Calculated properties

r2SCAN+U gives RbMnPO4 (Pna21) a net magnetic moment of 0.0 μB/atom.
r2SCAN gives Cs3Ag3As2 (R-3m) a net magnetic moment of 0.0 μB/atom.